Simulation summary

According to r2SCAN, TaVB4 (P6/mmm) has an ε_1 at 633 nm of -14 and an imaginary part of the dielectric function at 633 nm of 15.